Simulation summary

compound, symmetry, system, theory, surface energy referenced to the bulk and molecular H2 [J/m²]
Si, C2/m, "(110) surface, 6.5 Å film, hydrogen-capped", GGA-PBEsol, 0.140
3C-SiC, F-43m, "(110) surface, 15.5 Å film, hydrogen-capped", MACE-MPA-0 (machine-learned potential), -0.394
diamond-cubic Ge(1 1 1) slab, -, "slab thickness 19.5 Å, H-passivated", PBE+D3, 0.416
orthorhombic ordered Si0.5Ge0.5(1 0 0) slab, Iba2, "slab thickness 10.2 Å, H-passivated", PET-OMat-S (machine-learned potential), 0.126
GeSi3, P3m1, "(11-20) surface, 3.9 Å film, hydrogen-capped", GGA-PBEsol, 0.217